Calculated properties

When Ni2Si4TaTi (#25) is calculated with DFT-LDA, the D(E) averaged from about 0.4 eV below to about 0.4 eV above E_F is 0.603 states/eV per atom.